Calculated properties

Compound & System & Theory & Remark & Result \\
\hline
CH$_{3}$CC adsorbed on Al/Cu-terminated θ-CuAl$_{2}$ (101) slab & - & rev-vdW-DF2 & - & net adsorbate charge (Bader partitioning of the electron density) -2.35 e; work function change upon adsorption at one adsorbate per 1.41 nm² -0.23 eV; maximum harmonic vibrational wavenumber of the adsorbate 3011 cm-1 \\
Al(CH$_{3}$)$_{3}$* on Br-precovered Mo(321), 6.3 Br nm⁻² & 1.11 nm² cell & rev-vdW-DF2 & an adsorbed state may be short-lived & net adsorbate charge (Bader partitioning of the electron density) 0.02 e; Δφ on adsorption -0.22 eV; maximum harmonic vibrational wavenumber of the adsorbate 3048 cm-1 \\
NH$_{2}$ adsorbed at the bare (001) face of monoclinic ZrO$_{2}$ & coverage 0.93 per nm², intact & r2SCAN+rVV10 & the surface is metastable, as it has a lower form & Bader net charge on the adsorbed molecule or its fragments -0.28 e; change in vacuum level on adsorption -0.40 eV; absolute value of the Hirshfeld magnetic moment on the adsorbate 0.45 μ_B \\
Si$_{2}$H$_{6}$ adsorbed on Ir(211) precovered with hexafluoroacetylacetonate at 1.6 per nm² & 1.82 nm² cell, hfac: hexafluoroacetylacetonate & rev-vdW-DF2 & it may split as it lands & net adsorbate charge (Bader partitioning of the electron density) 0.04 e; Δφ on adsorption 0.06 eV; maximum harmonic vibrational wavenumber of the adsorbate 2183 cm-1 \\